Simulation summary

r²SCAN+rVV10 gives Y6MnSb2 [P-62m] a Vzz(Mn) of 0.45 ×10²¹ V/m², a quadrupole asymmetry parameter for manganese of 0.00, a Mn quadrupolar coupling constant CQ (absolute value) of 3.60 MHz, a highest nuclear quadrupole resonance frequency of manganese of 1.08 MHz, a Vzz(Sb) of 0.97 ×10²¹ V/m² and a quadrupole asymmetry parameter for antimony of 0.00. r2SCAN predicts that Y3HfAl8 [R3m] has a DOS at the Fermi level of 0.37 per eV per atom. r²SCAN + SOC predicts that MgAl2I8 [C2/m] has a valence-band spin splitting of 0.00 meV, a valence-band spin-splitting strength αv of 0.00 eV Å, a spin splitting ΔCB of 0.00 meV and a linear spin-splitting coefficient of the conduction band of 0.00 eV Å. r2SCAN gives WMoBe4 intermetallic [P-3m1] an ε2 at 3 eV excluding the intraband (Drude) term of 22 and an ε2 at 5 eV excluding the intraband (Drude) term of 10.